Simulation summary

Formula  Symmetry  System  Theory  μ(Co) [μB]
copper (Cu)  Fm-3m  foreign Co atom on the (111) crystal face, non-reconstructed (557) slab, (100)-type close-packed steps, terraces 12.4 Å across, Co_ad in a terrace fcc site, line density 1/(7.6 Å) parallel to the step  DFT-PBEsol  1.9